DFT results

Crystal; System; Theory; Remark; Result
bixbyite Y2O3; Al_Y-H_i pair, charge +2, spin 1/2, on the Y site with 6 O at a mean 2.28 Å, about C1 symmetry, nucleus: O with 4 Y at 2.23 to 2.38 Å, 2.75 Å from the atom with the most spin; r²SCAN on HSE06 geometries; in a test radical the isotropic part was over 25% off the all-electron value; "isotropic ¹⁷O hyperfine coupling a -19.5 MHz; axial ¹⁷O hyperfine coupling b (A∥ = a + 2b) -17.0 MHz"
Si; Bi_Si-N_i pair, charge +1, spin 1/2, about Cs symmetry, nucleus: Si with 4 Si at 2.36 Å, 9.56 Å from the atom with the most spin; r²SCAN on HSE06 geometries; sensitive to the k-mesh; net spin on the atom (in its Voronoi cell) 0.019 electrons
amorphous ZrO2 on amorphous SiO2; "O atom (bonded to 1 H at 0.97 Å and 3 Zr at 2.16 to 2.37 Å; bonded to the added H; 4.5 Å into the amorphous ZrO2 from the interface) at interstitial H (charge +1; 4.6 Å into the amorphous ZrO2 from the interface) in a stack"; PBEsol ΔSCF on HSE06 geometries; "atoms' shifts narrowly missed their lab check; one small model of the interface"; "core-level O 1s binding-energy shift (relative to the mean line inside the amorphous ZrO2 without the defect) 1.77 eV; initial-state part of the O 1s shift (relative to the mean line inside the amorphous ZrO2 without the defect) 1.03 eV; final-state (screening) part of the O 1s shift (relative to the mean line inside the amorphous ZrO2 without the defect) 0.74 eV"
amorphous In-Zn oxide (In:Zn = 1:5); "Zn atom (bonded to 4 O; 2.75 Å from the defect) at an O vacancy (charge +2; the missing O was bonded to 1 In and 3 Zn; nearest metals Zn at 2.4 Å, Zn at 2.5 Å, Zn at 2.7 Å, Zn at 3.1 Å and In at 3.1 Å)"; HSE06 on r²SCAN geometries; "such values missed their lab check; a learned potential made the glass; includes a lasting rearrangement of the glass; the sign means little, as η is near 1"; quadrupole coupling C_Q of ⁶⁷Zn -33.3 MHz
Si2N2O with an amorphous structure; reaction Si-O + CH3OH → Si-OCH3 + H-O of one molecule with one Si-O bond, at one 1.61 Å bond picked as typical, with the attacked Si bonded to 3 O and 1 N, and the leaving O to 2 Si at an angle of 114° to the bond; PBE0-D3(BJ) on r²SCAN+rVV10 geometries; "not checked against measurements; a learned potential made the glass"; energy of the molecule beside the bond before it reacts (relative to the free gas and the empty glass) 1.29 eV
O transport along the coincidence interface of Cu(111) with β-Si3N4(0001); matched at 9:1 surface cells, rotated by 0°, Si3N4 strained by -0.3% and -0.3%; PBEsol; "the same calculation in r2SCAN missed its lab check; an idealized interface"; "activation energy including any defect formation (along [-101]) 2.78 eV; activation energy including any defect formation (along [1-21]) 2.78 eV; activation energy in the easiest direction minus the bulk's 2.20 eV; activation energy in the easiest direction minus the bulk's, plus the segregation energy -0.47 eV"
oxygen vacancy in low-density amorphous InGaZnO4 (5.24 g/cm³); mean over 3 sites with 1 Ga + 2 Zn around the O site; HSE06; "a learned potential made the glass; not checked against measurements; the RPA puts such levels lower in energy"; transition level below conduction band (+2/0) -0.03 eV
bare Co(0001) slab; C atom (bonded to O and Ru, and to 2 Co of the surface) of intact adsorbed tricarbonyl(1,3-cyclohexadiene)ruthenium, coverage 1.19 per nm²; r²SCAN on r²SCAN+rVV10 geometries; -; "Bader charge of C (ground state) 0.45 e; Bader charge of C (with the core hole, counting its charge) -0.25 e; adsorbate's gain of Bader electrons with the core hole (which overstates the charge transfer) 1.08"
the aqueous cleavage of the Ge-O bond of GeF3-OSiH3 (a cluster model of SiGe's oxide) by acid hydrolysis with H3O⁺; 3 further explicit waters, etchant at 1 mol/L, associative path; PBE0-D3(BJ)/SMD//B3LYP-D4; "this method missed its lab check; the change with temperature is unreliable"; "log10 of the Eyring rate per bond in s⁻¹ (80 °C, 1 mol/L of etchant) 3.8; log10 of the Eyring rate per bond in s⁻¹ (160 °C, 1 mol/L of etchant) 3.4"
Co(iPr-amd)2 adsorbed on Co/Si-terminated CoSi(100) precovered with 3.8 I per nm²; 1.56 nm² cell, iPr-amd: N,N'-diisopropylacetamidinate; rev-vdW-DF2; "this method missed its lab check on clean surfaces; the search may have missed a lower arrangement of the layer"; adsorption energy (negative if bound) -2.04 eV
excess boron atom in a-Ti60Ni40; mean over cells, without zero-point energy; RPBE on rescaled r²SCAN geometries; "not checked against measurements; a site's energy may be too low, if the glass itself settled; a most stable site has a host atom moved to another place, and a lower one may have been missed; a learned potential made the glass"; solution energy at the most stable site (per atom, from α-rhombohedral B) -1.24 eV
clean TiN(100) after substituting O for N at 2.8 nm⁻²; recoil ejection of TiO2 from the surface, kick along the outward normal to the group TiO2 as a whole with ligands that it shared with its neighbours, which has 3 Ti-N and 8 O-Ti bonds to the surface and whose Ti lies 0.22 Å below the highest atom, 0.71 nm² cell at 0 K, one trajectory after a recoil of 16.18 eV; r²SCAN molecular dynamics; -; "gain in potential energy (at 8.63 fs) 1.68 eV; gain in potential energy (at 17.86 fs) 3.89 eV; gain in potential energy (at 27.6 fs) 5.99 eV; gain in potential energy (at 40.03 fs) 7.40 eV; gain in potential energy (at 53.67 fs) 9.28 eV; gain in potential energy (at 69.93 fs) 11.27 eV"